DFT results

HSE06 + SOC gives the ZnS0.0625Se0.8125Te0.125–ZnS1−xSex (x = 0.9375) heterointerface, pseudomorphic on ZnS0.0625Se0.8125Te0.125(110) an electron barrier from the first layer into the second of -0.0503 eV, a hole barrier from the first layer into the second of 0.242 eV, a computed first layer's gap of 2.07 eV and a computed second layer's gap of 2.26 eV.
r²SCAN+rVV10 with HSE06 band edges predicts that a film of Na2HgO2(001) on In2O3(100) has a valence offset (film less substrate) of 0.297 eV and a conduction offset (film less substrate) of 0.485 eV.
r2SCAN gives amorphous SiO2/HfO2 with an oxide layer of 50% Be and 50% Ti (remark: a learned potential made the glass) a threshold shift of 0.081 V, an added thickness of 1.77 Å and an energy per cation from its crystalline oxide of 0.299 eV.
r²SCAN+rVV10 gives Zn2PN3(100) on a LaRhO3(110) substrate a work of separation of 1.97 J/m², a shortest distance across of 1.94 Å and an interface dipole of 1.23 eV.
r²SCAN+rVV10 with HSE06 band edges predicts that Pnma MoO3(100) on Pnma Sb2S3(100) has a valence offset (film less substrate) of -2.62 eV and a conduction offset (film less substrate) of -1.20 eV.
r²SCAN+rVV10 with HSE06 band edges gives Fm-3m Cu(111) on R-3 NiTiO3(0001) (remark: this method failed a lab check: a barrier's change between two metals on one substrate) an electron barrier of 1.31 eV and a hole barrier of 2.86 eV.
r²SCAN+rVV10 with HSE06 band edges gives a Pt(111) contact to MgAl2O4(111), lattice match 3 (remark: this method failed a lab check: a barrier's change between two metals on one substrate) an electron barrier of 3.83 eV and a hole barrier of 3.44 eV.
r²SCAN+rVV10 predicts that CaSe(100) on a SrS(100) substrate has a work of separation of 1.13 J/m², a shortest distance across of 2.91 Å and an interface dipole of 0.771 eV.
r²SCAN+rVV10 gives HfSe6Ta2 (C2/m) a volume of 23.0 Å³/atom.
r²SCAN with hybrid band edges gives a-Sc0.7Nb0.3O1.8 deposited on GaN (remark: a learned potential made the glass) a hole barrier of 1.08 eV.
r²SCAN+rVV10 predicts that LaLuO3(100) on a MnF2(100) substrate has a work of separation of 1.54 J/m², a shortest distance across of 1.95 Å and an interface dipole of -0.821 eV.
r²SCAN+rVV10 predicts that tetragonal ZrO2(100) on a Mg3P2O8(011) substrate has a work of separation of 1.14 J/m², a shortest distance across of 1.96 Å and an interface dipole of -1.75 eV.
r²SCAN+rVV10 gives Ag(111) on an AgScSe2(10-12) substrate, lattice match 3 a shortest distance across of 2.71 Å and an interface dipole of 0.0428 eV.
the RPA on formation and cohesion (on r²SCAN's orbitals) predicts that Ti2NbB4 (Imm2) has a cohesive energy by the RPA of 6.44 eV per atom.
r²SCAN+rVV10 gives Li2Se(110) on a monoclinic Ga2O3(100) substrate a work of separation of 0.683 J/m², a shortest distance across of 2.02 Å and an interface dipole of 0.0208 eV.
r²SCAN+rVV10 with HSE06 band edges predicts that R-3m RbPrSe2(0001) on R-3m RbLaO2(0001) (remark: 4f levels left out) has a valence offset (film less substrate) of 0.710 eV and a conduction offset (film less substrate) of -1.52 eV.
r²SCAN+rVV10 gives Yb3Si5(10-11) on a Cu(100) substrate a work of separation of 2.39 J/m², a shortest distance across of 2.27 Å and a contact potential of -0.329 eV.
r²SCAN+rVV10 with HSE06 band edges gives P6222 NbGe2(10-10) on P4/nmm LaOF(100) (remark: this method failed a lab check: a barrier's change between two metals on one substrate) an electron barrier of 2.68 eV and a hole barrier of 3.71 eV.
HSE06 + SOC gives the AlxGa1−xN (x = 0.1875)–In0.25Al0.3125Ga0.4375N heterointerface, pseudomorphic on Al0.1875Ga0.8125N(0001) (remark: this method failed a lab check: barrier for holes) a hole barrier from the first layer into the second of -0.145 eV.
r²SCAN+rVV10 with HSE06 band edges predicts that a BaMoO3(100) contact to BaAgP(10-10) (remark: this method failed a lab check: a barrier's change between two metals on one substrate) has an electron barrier of 0.360 eV and a hole barrier of 0.375 eV.
r²SCAN+rVV10 with HSE06 band edges gives a film of tetragonal ZrO2(100) on cubic GeTe(110), lattice match 2 a valence offset (film less substrate) of -3.99 eV and a conduction offset (film less substrate) of 1.42 eV.
r²SCAN+rVV10 with HSE06 band edges gives an In(110) contact to InI(010) (remark: this method failed a lab check: a barrier's change between two metals on one substrate) an electron barrier of 0.919 eV and a hole barrier of 0.497 eV.
r²SCAN+rVV10 with HSE06 band edges gives a film of BaO2(110) on Ag2BaS2(10-11), lattice match 2 a valence offset (film less substrate) of -0.912 eV and a conduction offset (film less substrate) of 0.958 eV.
r²SCAN+rVV10 gives Ag3AsS4(010) on an YOF(0001) substrate a work of separation of 0.362 J/m², a shortest distance across of 2.84 Å and an interface dipole of 0.0699 eV.
r²SCAN+rVV10 gives Pt(111) on a cubic CdS(111)A substrate (remark: this method failed a lab check: work of separation) a work of separation of 2.00 J/m².
r²SCAN+rVV10 with HSE06 band edges gives Mo0.75W0.25Se2 on ZrS2 an electron barrier from the lower sheet into the upper of 1.19 eV.
r²SCAN+rVV10 gives Fm-3m Ag(111) on P63/mmc K3Sb(0001) a shortest distance across of 2.88 Å and an interface dipole of 2.51 eV.
r2SCAN gives IrRh7 (Fm-3m) a volume of 13.8 Å³/atom.
r²SCAN+rVV10 with HSE06 band edges gives a film of GeSe(100) on SnO2(101), lattice match 2 a valence offset (film less substrate) of 2.93 eV and a conduction offset (film less substrate) of 1.41 eV.
PBEsol against the same mixture relaxed again gives PtTl2 (I4/mcm) (compare: mixture) an energy in PBEsol above the mixture of its competing phases of 2 meV per atom.
r²SCAN+rVV10 predicts that Fm-3m NiO(100) on C2/m Ga2O3(100), fit 2 has a work of separation of 2.28 J/m², a shortest distance across of 2.01 Å and an interface dipole of -0.245 eV.
r2SCAN gives the (100) facet of Cu2O2Ra (I4_1/amd) an ionization potential of 3.19 eV.